Simulation summary

| Formula | Symmetry | Functional | Number of electrons in occupied 5p states per Ba atom | Centre of gravity of the occupied Ba 5p states with respect to the Fermi energy [eV] | Number of electrons in occupied 4d states per Pd atom | Centre of gravity of the occupied Pd 4d states with respect to the Fermi energy [eV] | Number of electrons in occupied 6s states per Bi atom | Centre of gravity of the occupied Bi 6s states with respect to the Fermi energy [eV] |
|---|---|---|---|---|---|---|---|---|
| monoclinic Ba₂Pd₂Bi | #15 | r²SCAN+rVV10 | 6.0 | -13.74 | 9.6 | -2.51 | 1.8 | -10.74 |